{"formula": "film of TaB(010) (Cmcm) on CdS(110) (F-43m)", "xc": "r2SCAN+rVV10", "remark": "this method failed a lab check: work of separation", "work of separation [J/m²]": 2.43}
{"formula": "PbHf0.25Ti0.75O3/KTa0.75Nb0.25O3 interface grown on BaHf0.5Ti0.5O3(001)", "xc": "a dielectric-dependent hybrid with spin–orbit coupling", "remark": "this method failed a lab check: barrier for electrons", "electron barrier from the first layer into the second [eV]": -0.027}
{"formula": "Ti(10-11) (P6_3/mmc)/AgInSe2(103) (I-42d) contact", "xc": "r2SCAN+rVV10 with HSE06 band edges", "remark": "this method failed a lab check: a barrier's change between two metals on one substrate", "electron barrier [eV]": 0.00, "hole barrier [eV]": 0.89}
{"formula": "Sr0.5Pb0.5SnO3/BaZr0.5Ti0.5O3 interface grown on BaZr0.5Ti0.5O3(001)", "xc": "a dielectric-dependent hybrid with spin–orbit coupling", "remark": "this method failed a lab check: barrier for electrons", "electron barrier from the first layer into the second [eV]": 0.551}
{"formula": "SiO2(001) (I-42d) on top of AgLaOS(001) (P4/nmm)", "xc": "r2SCAN+rVV10 with HSE06 band edges", "valence offset (film less substrate) [eV]": -3.46, "conduction offset (film less substrate) [eV]": 1.97}
{"formula": "a-Si0.8Ti0.2O1.71N0.19/GaN insulator-semiconductor interface", "xc": "dielectric-dependent PBE0", "remark": "a learned potential made the glass", "calculated insulator gap [eV]": 6.874}
{"formula": "CoAl/β-Ga2O3(010)", "xc": "r2SCAN with HSE06 band edges", "remark": "this method failed its lab check", "electron barrier [eV]": 0.21, "hole barrier [eV]": 3.98}
{"formula": "Na2Te(111) (Fm-3m) on top of CaGa2As2(11-20) (R-3m)", "xc": "r2SCAN+rVV10 with HSE06 band edges", "valence offset (film less substrate) [eV]": -2.61, "conduction offset (film less substrate) [eV]": -0.29}